Compound; Symmetry; System; Theory; Result
rhombohedral Sc2HfN2; R-3m, No. 166; (10-11) face, top layer half a layer of Hf, then Sc; r2SCAN; surface energy σ 2.25 J/m2
BaLa2Te4; Cmcm; (001) surface, ending in half a plane of BaTe over Te, from the bulk band edges; HSE06; ionisation energy 5.50 eV
ZnP2O6; Cc; (100) surface, ending in O over O, half a plane of O and P, from the bulk band edges; r2SCAN; electron affinity (EA) 5.00 eV
tetragonal Fe6GaSi; P4/mmm, No. 123; (001) face, top layer FeGa, then 2 Fe and, on the other side, top layer 2 Fe, then FeSi; r2SCAN; "mean surface energy γ 2.19 J/m2; average tensile surface stress (τ11 + τ22)/2 3.7 N/m"
tetragonal GdSnO; P4/nmm, No. 129; (100) face, top layer half a layer of GdSnO, then GdSnO; r2SCAN; μ_loc (topmost Gd atoms) 6.81 Bohr magnetons
cubic TaPtAl; F-43m, No. 216; (100) face, top layer Pt, then TaAl, from the bulk band edges; HSE06; electron affinity (EA) 4.42 eV
YAG (Y3Al5O12); Ia-3d, No. 230; Ti-for-Y substitution; r2SCAN with HSE06 band edges; "ZPL (h⁺ capture at q = 0) 3.26 eV; E_rel (h⁺ capture at q = 0) 0.88 eV; average phonon energy for hole capture in charge state 0 70 meV; Huang–Rhys factor S (lower bound, hole capture, q = 0) 12.5; classical barrier for nonradiative hole capture in charge state 0 1.61 eV; vertical emission energy for radiative hole capture by the 0 state 2.38 eV"
orthorhombic Cd2ZnS3; Imm2, No. 44; Li-for-Cd substitution; r2SCAN with HSE06 band edges; "zero-phonon line energy E_ZPL for capture of an electron by the defect with charge 0 2.10 eV; lattice relaxation energy for electron capture by the 0 charge state 0.53 eV; average phonon energy for electron capture in charge state 0 25 meV; lower limit of the Huang-Rhys parameter for electron capture at q = 0 21.5; classical CC-diagram barrier to nonradiative electron trapping by a defect of charge 0 1.17 eV; emission peak energy for radiative electron capture in charge state 0 1.57 eV"